Simulation summary

ScGaO3 [R32]; GGA-PBEsol; mean atomic volume 10.7 Å³/atom
wurtzite magnesium selenide [P63mc]; GGA-PBE; mean atomic volume 26.9 Å³/atom